DFT results

We ran r²SCAN on the (Mo_{W} + V_{S}) complex in 2H-WS2 (2H stacking, cell parameters taken from experiment, defect charge 0) and found that its 2-atom average of the S net atomic charge (Bader) at 3.9 Å from the defect center is -0.69 e, its 2-atom average of the S net atomic charge (Bader) at 4.0 Å from the defect center is -0.66 e, its 2-atom average of the W net atomic charge (Bader) at 4.1 Å from the defect center is 1.35 e and its 2-atom average of the S net atomic charge (Bader) at 4.6 Å from the defect center is -0.66 e.